Computed values

octafluorocyclobutane adsorbed on bare α-quartz SiO2(0001), closed by siloxane bridges (coverage 0.70 per nm², intact) was studied in r2SCAN+rVV10, where its adsorbate charge state from Bader charge analysis (net charge, electron gain negative) equals -0.02 e and its ΔE_vac on adsorption equals -0.01 eV.
An N atom (bonded to 2 C and Sn; one of 2 alike) of intact adsorbed Sn(NMe2)4 on Mo(110) with one threefold-site O atom per two top-layer Mo atoms (2×1 periodicity) (coverage 0.89 per nm²) was studied in PBEsol ΔSCF on r2SCAN+rVV10 geometries (remark: its lab check passed, but had no case like this; the hole is probably overscreened in this small cell), where its N 1s binding energy (referenced to the Fermi level, calibrated to one measured line) equals 398.04 eV.
gaseous 1,3,5-C6H3F3 (name: 1,3,5-trifluorobenzene) was studied in ωB97M-V without VV10//ωB97X-D3(BJ), where its μ_tot equals 0.00 D and its electronic contribution to the mean static polarizability equals 10.3 Å^3.
Within RPBE at r2SCAN's lattice, interstitial Be in diamond cubic Si [Fd-3m] (charge +2, Td symmetry) is found to have a ⟨d(Be–Si)⟩ (defect Be, 4 neighbors, 64-site cell, 1 k-point) of 2.408 angstrom.